Simulation summary

DFT-r2SCAN run on BaAg₂AuIn in Imm2, No. 44 finished: C11 = 68.8 GPa, C12 = 42.5 GPa, C13 = 53.7 GPa, C22 = 71.5 GPa, C23 = 52.0 GPa, C33 = 81.9 GPa
DFT-r2SCAN run on VNi4Al in C2/m finished: C44 = 128 GPa, C55 = 91.0 GPa, C66 = 76.8 GPa, C15 = -32.1 GPa, C25 = -30.1 GPa, C35 = 58.4 GPa